Computed values

Calculations on Al at the symmetric Σ5 (310)[001] tilt GB in W (bcc) (1.26 at/nm² of solute) with RPBE (remark: the same calculation in r2SCAN missed its lab check) yield a minimum segregation energy over all sites, relative to the most stable bulk W site (negative if bound) of -0.36 eV.